Relaxed structures from a DFT study of a Si vacancy near the interface of pseudomorphic Ge on Si(001)

They can include metastable forms and reference structures, such as a clean host or a free molecule. Learned potentials proposed many of the starting structures, and made any amorphous part.

A periodic cell (Ge120Si119, charge +1, net moment 1 μB), relaxed in r2SCAN:
239
Lattice="12.174 0 0 0 12.174 0 0 0 33.8162" pbc="T T T"
Ge 7.919 0.61 0.692
Ge 11.568 1.826 0.697
Ge 3.041 3.043 0.697
Ge 6.69 4.259 0.691
Ge 10.341 5.48 0.697
Ge 1.822 6.696 0.702
Ge 5.476 7.913 0.698
Ge 9.129 9.131 0.698
Ge 0.611 10.348 0.702
Ge 4.266 11.563 0.697
Ge 0.003 0.002 2.162
Ge 3.655 1.217 2.159
Ge 7.304 2.435 2.155
Ge 10.953 3.652 2.158
Ge 2.431 4.868 2.161
Ge 6.082 6.084 2.159
Ge 9.735 7.304 2.164
Ge 1.216 8.521 2.166
Ge 4.871 9.739 2.164
Ge 8.524 10.959 2.16
Ge 1.831 0.61 3.624
Ge 5.481 1.827 3.622
Ge 9.128 3.043 3.622
Ge 0.603 4.26 3.624
Ge 4.256 5.477 3.624
Ge 7.906 6.694 3.624
Ge 11.561 7.913 3.626
Ge 3.044 9.131 3.627
Ge 6.699 10.35 3.624
Ge 10.352 11.567 3.624
Ge 6.09 0.002 5.083
Ge 9.74 1.219 5.082
Ge 1.217 2.435 5.082
Ge 4.868 3.652 5.082
Ge 8.518 4.868 5.082
Ge 12.169 6.086 5.084
Ge 3.649 7.303 5.085
Ge 7.303 8.522 5.084
Ge 10.957 9.74 5.085
Ge 2.437 10.958 5.085
Ge 7.916 0.61 6.553
Ge 11.567 1.827 6.552
Ge 3.043 3.044 6.552
Ge 6.692 4.261 6.552
Ge 10.342 5.477 6.552
Ge 1.821 6.695 6.552
Ge 5.476 7.913 6.552
Ge 9.129 9.131 6.552
Ge 0.611 10.349 6.552
Ge 4.265 11.567 6.552
Ge 0.003 0.002 8.011
Ge 3.654 1.219 8.01
Ge 7.304 2.435 8.01
Ge 10.954 3.652 8.01
Ge 2.431 4.869 8.01
Ge 6.083 6.087 8.011
Ge 9.735 7.304 8.011
Ge 1.216 8.522 8.011
Ge 4.871 9.741 8.012
Ge 8.524 10.958 8.012
Ge 1.829 0.611 9.481
Ge 5.479 1.827 9.482
Ge 9.129 3.044 9.482
Ge 0.606 4.26 9.481
Ge 4.257 5.478 9.481
Ge 7.909 6.696 9.481
Ge 11.563 7.913 9.48
Ge 3.043 9.131 9.48
Ge 6.697 10.349 9.481
Ge 10.35 11.568 9.48
Ge 6.09 0.002 10.94
Ge 9.74 1.219 10.94
Ge 1.217 2.435 10.939
Ge 4.868 3.652 10.94
Ge 8.517 4.869 10.94
Ge 12.169 6.086 10.938
Ge 3.649 7.304 10.939
Ge 7.303 8.523 10.942
Ge 10.958 9.741 10.939
Ge 2.438 10.959 10.939
Ge 7.914 0.611 12.411
Ge 11.564 1.829 12.408
Ge 3.043 3.043 12.409
Ge 6.694 4.26 12.41
Ge 10.344 5.478 12.408
Ge 1.823 6.695 12.405
Ge 5.476 7.911 12.408
Ge 9.131 9.134 12.408
Ge 0.61 10.351 12.405
Ge 4.263 11.567 12.408
Ge 0.003 0.003 13.865
Ge 3.655 1.218 13.869
Ge 7.303 2.436 13.872
Ge 10.952 3.653 13.869
Ge 2.43 4.869 13.865
Ge 6.082 6.085 13.87
Ge 9.735 7.306 13.866
Ge 1.217 8.523 13.863
Ge 4.872 9.74 13.866
Ge 8.526 10.961 13.87
Ge 1.826 0.612 15.331
Ge 5.479 1.825 15.336
Ge 9.129 3.046 15.336
Ge 0.607 4.261 15.33
Ge 4.255 5.475 15.331
Ge 7.911 6.697 15.331
Ge 11.564 7.915 15.325
Ge 3.043 9.131 15.325
Ge 6.697 10.348 15.331
Ge 10.352 11.572 15.332
Ge 9.747 1.224 16.801
Ge 1.216 2.437 16.797
Ge 4.86 3.649 16.8
Ge 8.516 4.875 16.798
Ge 12.172 6.089 16.789
Ge 3.648 7.305 16.79
Ge 7.304 8.523 16.797
Ge 10.959 9.741 16.79
Ge 2.435 10.957 16.789
Ge 6.091 12.171 16.797
Si 7.921 0.606 18.2
Si 11.572 1.834 18.213
Si 3.035 3.04 18.212
Si 6.685 4.267 18.201
Si 10.35 5.481 18.198
Si 1.823 6.699 18.197
Si 5.471 7.915 18.197
Si 9.136 9.13 18.197
Si 0.61 10.348 18.197
Si 4.257 11.564 18.198
Si 7.303 2.436 19.543
Si 3.642 1.205 19.566
Si 10.966 3.669 19.568
Si 2.43 4.878 19.56
Si 6.072 6.094 19.56
Si 9.748 7.306 19.555
Si 1.216 8.523 19.556
Si 4.859 9.739 19.555
Si 8.534 10.952 19.558
Si 0.003 12.169 19.56
Si 1.816 0.586 20.94
Si 5.477 1.829 20.902
Si 9.13 3.043 20.902
Si 0.618 4.289 20.943
Si 4.241 5.494 20.934
Si 7.914 6.696 20.9
Si 11.574 7.915 20.928
Si 3.034 9.13 20.928
Si 6.693 10.35 20.9
Si 10.365 11.553 20.931
Si 7.304 8.523 22.249
Si 6.085 0.004 22.256
Si 9.739 1.216 22.262
Si 1.216 2.437 22.27
Si 4.868 3.656 22.263
Si 8.522 4.868 22.257
Si 0.028 6.13 22.33
Si 3.616 7.322 22.317
Si 10.988 9.725 22.313
Si 2.407 10.919 22.325
Si 7.91 0.609 23.616
Si 11.56 1.831 23.617
Si 3.046 3.042 23.618
Si 6.697 4.262 23.616
Si 10.344 5.479 23.615
Si 5.487 7.915 23.611
Si 9.121 9.131 23.611
Si 4.263 11.566 23.615
Si 0.611 10.293 23.741
Si 1.821 6.762 23.753
Si 12.167 0.004 24.981
Si 3.651 1.216 24.975
Si 7.304 2.435 24.972
Si 10.956 3.656 24.976
Si 2.439 4.87 24.982
Si 6.089 6.088 24.969
Si 9.738 7.309 24.96
Si 4.867 9.735 24.96
Si 8.518 10.957 24.969
Si 11.614 7.942 26.207
Si 2.991 9.094 26.203
Si 1.821 0.611 26.329
Si 5.478 1.825 26.328
Si 9.129 3.044 26.329
Si 0.613 4.256 26.33
Si 4.269 5.469 26.332
Si 7.915 6.696 26.328
Si 6.692 10.348 26.327
Si 10.339 11.575 26.33
Si 0.021 6.131 27.622
Si 3.624 7.32 27.63
Si 10.985 9.724 27.629
Si 2.413 10.908 27.618
Si 9.732 1.221 27.689
Si 1.217 2.434 27.691
Si 4.876 3.648 27.69
Si 8.526 4.874 27.682
Si 7.304 8.522 27.677
Si 6.081 12.169 27.681
Si 7.907 0.607 29.043
Si 11.563 1.825 29.043
Si 3.044 3.043 29.043
Si 6.701 4.262 29.044
Si 10.365 5.502 29.009
Si 1.826 6.704 29.02
Si 5.461 7.92 29.014
Si 9.148 9.124 29.012
Si 0.609 10.34 29.019
Si 4.242 11.54 29.006
Si 3.644 1.2 30.38
Si 7.304 2.434 30.401
Si 10.963 3.668 30.381
Si 2.432 4.877 30.388
Si 6.076 6.094 30.384
Si 9.745 7.308 30.386
Si 1.217 8.522 30.389
Si 4.862 9.736 30.385
Si 8.532 10.949 30.383
Si 0.002 12.166 30.388
Si 5.472 1.816 31.748
Si 9.136 3.053 31.749
Si 7.909 6.701 31.743
Si 6.699 10.342 31.743
Si 1.825 0.603 31.753
Si 0.609 4.266 31.753
Si 4.256 5.481 31.753
Si 11.567 7.915 31.754
Si 3.04 9.129 31.754
Si 10.352 11.562 31.752
Si 9.745 1.221 33.102
Si 1.217 2.435 33.103
Si 4.863 3.648 33.101
Si 8.517 4.874 33.103
Si 12.171 6.088 33.111
Si 3.649 7.304 33.112
Si 7.303 8.522 33.106
Si 10.958 9.739 33.112
Si 2.436 10.955 33.111
Si 6.091 12.169 33.104

A periodic cell (Ge120Si119, charge +1, net moment 1 μB), relaxed in r2SCAN:
239
Lattice="12.174 0 0 0 12.174 0 0 0 33.8162" pbc="T T T"
Ge 7.902 0.585 0.693
Ge 11.559 1.805 0.698
Ge 3.033 3.021 0.696
Ge 6.677 4.23 0.685
Ge 10.331 5.461 0.694
Ge 1.813 6.677 0.7
Ge 5.463 7.894 0.699
Ge 9.115 9.113 0.694
Ge 0.598 10.33 0.701
Ge 4.249 11.545 0.699
Ge 3.646 1.2 2.162
Ge 7.298 2.415 2.155
Ge 10.948 3.636 2.156
Ge 2.427 4.851 2.159
Ge 6.074 6.062 2.152
Ge 9.727 7.289 2.158
Ge 1.208 8.505 2.163
Ge 4.861 9.722 2.163
Ge 8.512 10.939 2.161
Ge 12.169 12.158 2.164
Ge 1.821 0.598 3.627
Ge 5.473 1.814 3.623
Ge 9.123 3.031 3.622
Ge 0.599 4.249 3.622
Ge 4.251 5.465 3.624
Ge 7.9 6.679 3.619
Ge 11.554 7.902 3.624
Ge 3.034 9.119 3.627
Ge 6.688 10.335 3.626
Ge 10.34 11.554 3.623
Ge 9.735 1.209 5.082
Ge 1.213 2.427 5.083
Ge 4.866 3.643 5.082
Ge 8.517 4.86 5.08
Ge 12.168 6.078 5.081
Ge 3.647 7.295 5.083
Ge 7.298 8.509 5.081
Ge 10.951 9.731 5.082
Ge 2.432 10.948 5.085
Ge 6.084 12.165 5.083
Ge 7.91 0.605 6.552
Ge 11.56 1.823 6.552
Ge 3.039 3.04 6.552
Ge 6.691 4.258 6.553
Ge 10.342 5.474 6.552
Ge 1.82 6.691 6.552
Ge 5.473 7.909 6.554
Ge 9.125 9.125 6.55
Ge 0.604 10.344 6.553
Ge 4.258 11.562 6.554
Ge 0 -0.001 8.01
Ge 3.652 1.217 8.011
Ge 7.304 2.434 8.01
Ge 10.955 3.651 8.01
Ge 2.434 4.869 8.01
Ge 6.087 6.087 8.012
Ge 9.739 7.304 8.01
Ge 1.218 8.521 8.011
Ge 4.871 9.739 8.011
Ge 8.522 10.955 8.009
Ge 1.825 0.613 9.482
Ge 5.478 1.831 9.482
Ge 9.129 3.048 9.482
Ge 0.607 4.265 9.48
Ge 4.261 5.482 9.482
Ge 7.914 6.703 9.484
Ge 11.565 7.918 9.481
Ge 3.044 9.136 9.482
Ge 6.697 10.354 9.483
Ge 10.347 11.57 9.482
Ge 6.091 0.008 10.941
Ge 9.741 1.225 10.941
Ge 1.218 2.442 10.939
Ge 4.873 3.659 10.94
Ge 8.525 4.877 10.94
Ge 0.004 6.094 10.938
Ge 3.658 7.312 10.939
Ge 7.312 8.533 10.943
Ge 10.962 9.748 10.94
Ge 2.44 10.965 10.941
Ge 7.916 0.622 12.413
Ge 11.566 1.84 12.411
Ge 3.045 3.054 12.407
Ge 6.699 4.273 12.41
Ge 10.351 5.491 12.408
Ge 1.83 6.708 12.406
Ge 5.485 7.926 12.409
Ge 9.138 9.149 12.415
Ge 0.613 10.362 12.411
Ge 4.265 11.578 12.412
Ge 0.007 0.018 13.87
Ge 3.657 1.234 13.869
Ge 7.309 2.451 13.872
Ge 10.96 3.669 13.87
Ge 2.441 4.884 13.864
Ge 6.097 6.102 13.868
Ge 9.749 7.32 13.867
Ge 1.227 8.537 13.865
Ge 4.882 9.754 13.868
Ge 8.536 10.979 13.877
Ge 1.832 0.631 15.335
Ge 5.481 1.848 15.334
Ge 9.134 3.067 15.337
Ge 0.616 4.281 15.328
Ge 4.267 5.498 15.326
Ge 7.925 6.713 15.333
Ge 11.575 7.934 15.33
Ge 3.053 9.149 15.329
Ge 6.708 10.365 15.335
Ge 10.361 11.598 15.346
Ge 6.099 0.022 16.792
Ge 9.76 1.259 16.814
Ge 1.227 2.463 16.798
Ge 4.874 3.68 16.795
Ge 8.53 4.894 16.805
Ge 0.014 6.109 16.792
Ge 3.662 7.324 16.791
Ge 7.322 8.539 16.798
Ge 10.971 9.762 16.794
Ge 2.446 10.977 16.791
Si 7.925 0.635 18.197
Si 11.588 1.881 18.229
Si 3.048 3.079 18.205
Si 6.695 4.29 18.206
Si 10.367 5.503 18.203
Si 1.837 6.724 18.201
Si 5.489 7.934 18.196
Si 9.151 9.149 18.204
Si 0.622 10.374 18.2
Si 4.272 11.589 18.196
Si 3.663 1.248 19.545
Si 4.88 9.76 19.548
Si 8.536 10.98 19.547
Si 0.012 0.03 19.553
Si 7.316 2.462 19.551
Si 10.995 3.72 19.605
Si 2.442 4.908 19.571
Si 6.086 6.118 19.568
Si 9.77 7.323 19.561
Si 1.232 8.55 19.558
Si 1.836 0.649 20.905
Si 5.487 1.85 20.908
Si 9.146 3.07 20.911
Si 4.253 5.517 20.942
Si 7.936 6.71 20.902
Si 11.594 7.939 20.937
Si 3.059 9.155 20.916
Si 6.71 10.366 20.902
Si 10.362 11.588 20.911
Si 0.648 4.367 21.001
Si 7.342 8.538 22.249
Si 6.091 0.016 22.259
Si 9.744 1.236 22.262
Si 1.226 2.472 22.276
Si 4.88 3.677 22.271
Si 8.549 4.893 22.269
Si 3.646 7.353 22.321
Si 10.981 9.763 22.278
Si 2.437 10.986 22.259
Si 0.091 6.236 22.426
Si 7.917 0.615 23.615
Si 11.567 1.84 23.617
Si 3.048 3.084 23.628
Si 6.717 4.273 23.622
Si 10.376 5.506 23.636
Si 5.526 7.923 23.598
Si 9.152 9.139 23.62
Si 0.634 10.367 23.613
Si 4.263 11.577 23.611
Si 1.914 6.96 23.899
Si 4.816 9.707 24.944
Si 3.639 1.229 24.972
Si 7.304 2.434 24.974
Si 10.96 3.661 24.981
Si 2.44 4.924 25
Si 6.091 6.09 24.976
Si 9.75 7.316 24.987
Si 8.493 10.948 24.967
Si 12.157 12.166 24.961
Si 2.876 8.9 26.051
Si 1.813 0.571 26.313
Si 5.476 1.803 26.325
Si 9.132 3.033 26.331
Si 0.619 4.243 26.336
Si 7.917 6.686 26.335
Si 11.575 7.883 26.339
Si 6.654 10.316 26.317
Si 10.33 11.545 26.321
Si 4.286 5.434 26.351
Si 2.365 10.794 27.522
Si 3.61 7.28 27.626
Si 9.724 1.195 27.681
Si 1.212 2.399 27.682
Si 4.877 3.611 27.699
Si 8.517 4.855 27.689
Si 12.166 6.064 27.69
Si 7.283 8.504 27.679
Si 10.944 9.71 27.666
Si 6.061 12.137 27.672
Si 4.197 11.469 28.947
Si 7.892 0.58 29.034
Si 11.554 1.8 29.039
Si 3.034 3.008 29.039
Si 6.694 4.235 29.05
Si 10.338 5.454 29.05
Si 1.821 6.665 29.034
Si 5.44 7.896 29.009
Si 9.113 9.108 29.033
Si 0.599 10.309 29.01
Si 3.62 1.141 30.346
Si 7.293 2.403 30.4
Si 10.944 3.623 30.403
Si 2.425 4.839 30.395
Si 6.059 6.07 30.38
Si 9.724 7.286 30.396
Si 1.204 8.494 30.387
Si 4.842 9.711 30.376
Si 8.507 10.934 30.395
Si 12.171 12.14 30.38
Si 1.814 0.576 31.748
Si 5.449 1.773 31.724
Si 7.889 6.678 31.746
Si 6.673 10.324 31.744
Si 10.342 11.538 31.747
Si 9.118 3.014 31.762
Si 0.598 4.237 31.757
Si 4.247 5.452 31.755
Si 11.554 7.892 31.755
Si 3.026 9.105 31.752
Si 9.734 1.189 33.11
Si 1.21 2.408 33.105
Si 4.851 3.61 33.089
Si 8.503 4.849 33.102
Si 12.161 6.065 33.11
Si 3.638 7.281 33.109
Si 7.285 8.503 33.104
Si 10.946 9.718 33.11
Si 2.423 10.931 33.11
Si 6.072 12.147 33.105

A periodic cell (Ge120Si119, charge +1, net moment 1 μB), relaxed in r2SCAN:
239
Lattice="12.174 0 0 0 12.174 0 0 0 33.8162" pbc="T T T"
Ge 7.906 0.591 0.687
Ge 11.561 1.809 0.695
Ge 3.033 3.025 0.693
Ge 6.677 4.233 0.68
Ge 10.333 5.465 0.692
Ge 1.814 6.681 0.698
Ge 5.465 7.897 0.695
Ge 9.117 9.117 0.691
Ge 0.599 10.333 0.699
Ge 4.25 11.548 0.697
Ge 6.074 6.064 2.148
Ge 3.646 1.204 2.16
Ge 7.299 2.419 2.152
Ge 10.949 3.639 2.154
Ge 2.427 4.854 2.157
Ge 9.728 7.292 2.156
Ge 1.209 8.508 2.162
Ge 4.862 9.725 2.16
Ge 8.514 10.944 2.156
Ge 12.17 12.161 2.162
Ge 1.821 0.601 3.626
Ge 5.474 1.816 3.62
Ge 9.123 3.034 3.619
Ge 0.6 4.252 3.621
Ge 4.252 5.468 3.622
Ge 7.9 6.681 3.616
Ge 11.554 7.904 3.622
Ge 3.036 9.121 3.625
Ge 6.689 10.339 3.622
Ge 10.341 11.557 3.621
Ge 9.735 1.211 5.08
Ge 1.213 2.43 5.082
Ge 4.867 3.645 5.08
Ge 8.517 4.862 5.078
Ge 12.168 6.08 5.08
Ge 3.648 7.296 5.081
Ge 7.298 8.511 5.077
Ge 10.951 9.733 5.081
Ge 2.432 10.95 5.084
Ge 6.084 12.167 5.081
Ge 9.125 9.127 6.549
Ge 7.91 0.607 6.551
Ge 11.56 1.824 6.551
Ge 3.04 3.042 6.551
Ge 6.692 4.259 6.551
Ge 10.342 5.475 6.55
Ge 1.821 6.693 6.551
Ge 5.474 7.911 6.551
Ge 0.604 10.346 6.551
Ge 4.259 11.564 6.552
Ge -0.001 0 8.009
Ge 3.652 1.218 8.01
Ge 7.304 2.435 8.009
Ge 10.954 3.652 8.009
Ge 2.434 4.87 8.009
Ge 6.087 6.088 8.011
Ge 9.738 7.305 8.009
Ge 1.217 8.522 8.009
Ge 4.87 9.74 8.01
Ge 8.521 10.956 8.008
Ge 1.825 0.614 9.481
Ge 5.478 1.831 9.481
Ge 9.128 3.049 9.481
Ge 0.607 4.265 9.479
Ge 4.26 5.483 9.481
Ge 7.913 6.703 9.483
Ge 11.564 7.919 9.481
Ge 3.044 9.136 9.481
Ge 6.696 10.354 9.483
Ge 10.346 11.571 9.481
Ge 6.09 0.008 10.941
Ge 9.74 1.225 10.94
Ge 1.218 2.442 10.938
Ge 4.872 3.659 10.939
Ge 8.524 4.877 10.94
Ge 0.002 6.094 10.937
Ge 3.657 7.312 10.939
Ge 7.31 8.533 10.944
Ge 10.96 9.748 10.94
Ge 2.439 10.965 10.94
Ge 7.915 0.622 12.413
Ge 11.565 1.84 12.409
Ge 3.044 3.054 12.406
Ge 6.698 4.272 12.41
Ge 10.35 5.491 12.408
Ge 1.829 6.708 12.406
Ge 5.483 7.924 12.41
Ge 9.137 9.149 12.416
Ge 0.612 10.362 12.41
Ge 4.264 11.577 12.412
Ge 0.006 0.018 13.869
Ge 3.655 1.233 13.868
Ge 7.308 2.451 13.873
Ge 10.959 3.669 13.869
Ge 2.439 4.882 13.863
Ge 6.094 6.1 13.87
Ge 9.746 7.319 13.868
Ge 1.225 8.536 13.865
Ge 4.88 9.753 13.869
Ge 8.534 10.979 13.879
Ge 1.83 0.63 15.335
Ge 5.478 1.847 15.334
Ge 9.134 3.066 15.337
Ge 0.615 4.28 15.329
Ge 4.263 5.495 15.329
Ge 7.922 6.713 15.335
Ge 11.573 7.933 15.33
Ge 3.05 9.148 15.329
Ge 6.706 10.364 15.336
Ge 10.361 11.598 15.346
Ge 6.094 0.021 16.792
Ge 9.76 1.26 16.816
Ge 1.225 2.461 16.799
Ge 4.87 3.675 16.799
Ge 8.53 4.892 16.805
Ge 0.013 6.108 16.792
Ge 3.659 7.323 16.792
Ge 7.32 8.538 16.8
Ge 10.97 9.761 16.794
Ge 2.443 10.976 16.791
Si 7.922 0.636 18.194
Si 11.588 1.882 18.234
Si 3.043 3.072 18.212
Si 6.694 4.288 18.204
Si 10.367 5.501 18.203
Si 1.835 6.722 18.202
Si 5.485 7.933 18.198
Si 9.151 9.148 18.205
Si 0.62 10.372 18.2
Si 4.267 11.587 18.197
Si 7.314 2.461 19.549
Si 4.873 9.759 19.55
Si 8.53 10.981 19.543
Si 0.009 0.027 19.555
Si 3.655 1.238 19.554
Si 10.998 3.723 19.609
Si 2.441 4.905 19.573
Si 6.087 6.115 19.565
Si 9.773 7.321 19.562
Si 1.23 8.548 19.56
Si 1.827 0.634 20.922
Si 5.485 1.847 20.907
Si 9.144 3.072 20.909
Si 4.257 5.512 20.938
Si 7.937 6.709 20.898
Si 11.596 7.938 20.943
Si 3.054 9.15 20.922
Si 6.704 10.367 20.898
Si 10.353 11.592 20.906
Si 0.65 4.375 21.011
Si 7.338 8.538 22.24
Si 6.084 0.013 22.259
Si 9.739 1.239 22.261
Si 1.225 2.471 22.277
Si 4.883 3.674 22.269
Si 8.553 4.896 22.268
Si 3.656 7.345 22.317
Si 10.964 9.766 22.27
Si 2.422 10.963 22.285
Si 0.108 6.249 22.445
Si 7.911 0.616 23.613
Si 11.56 1.849 23.615
Si 3.052 3.079 23.626
Si 6.719 4.273 23.62
Si 10.38 5.514 23.635
Si 5.532 7.921 23.592
Si 9.139 9.145 23.613
Si 0.588 10.367 23.632
Si 4.259 11.57 23.616
Si 1.951 6.972 23.925
Si 4.829 9.702 24.943
Si 12.146 0.007 24.965
Si 3.64 1.225 24.971
Si 7.304 2.436 24.973
Si 10.959 3.669 24.98
Si 2.452 4.917 24.998
Si 6.091 6.088 24.973
Si 9.735 7.323 24.979
Si 8.492 10.953 24.965
Si 2.89 8.863 26.023
Si 1.812 0.568 26.31
Si 5.477 1.802 26.324
Si 9.131 3.04 26.328
Si 0.623 4.25 26.329
Si 7.911 6.69 26.334
Si 11.55 7.924 26.317
Si 6.658 10.319 26.317
Si 10.32 11.56 26.324
Si 4.293 5.427 26.352
Si 2.365 10.776 27.499
Si 3.625 7.275 27.626
Si 9.719 1.207 27.684
Si 1.213 2.402 27.677
Si 4.883 3.607 27.7
Si 8.52 4.862 27.686
Si 0.004 6.092 27.66
Si 7.285 8.508 27.68
Si 10.934 9.728 27.671
Si 6.061 12.137 27.671
Si 4.191 11.464 28.936
Si 7.889 0.585 29.035
Si 11.555 1.806 29.035
Si 3.035 3.01 29.036
Si 6.699 4.239 29.049
Si 10.349 5.473 29.031
Si 1.825 6.673 29.025
Si 5.445 7.899 29.011
Si 9.109 9.115 29.036
Si 0.602 10.312 29.001
Si 3.62 1.14 30.338
Si 7.295 2.408 30.4
Si 10.95 3.637 30.39
Si 2.425 4.844 30.388
Si 6.063 6.073 30.38
Si 9.729 7.291 30.392
Si 1.206 8.498 30.382
Si 4.843 9.715 30.373
Si 8.506 10.94 30.396
Si 0 12.144 30.373
Si 1.815 0.58 31.744
Si 5.448 1.775 31.72
Si 7.894 6.682 31.744
Si 3.027 9.109 31.748
Si 6.672 10.329 31.742
Si 10.345 11.542 31.743
Si 9.124 3.023 31.754
Si 0.6 4.242 31.753
Si 4.247 5.456 31.75
Si 11.557 7.896 31.752
Si 9.739 1.196 33.103
Si 1.211 2.412 33.1
Si 4.85 3.613 33.084
Si 8.506 4.853 33.1
Si 12.163 6.07 33.107
Si 3.639 7.284 33.106
Si 7.287 8.506 33.101
Si 10.949 9.722 33.107
Si 2.424 10.935 33.107
Si 6.072 12.152 33.103
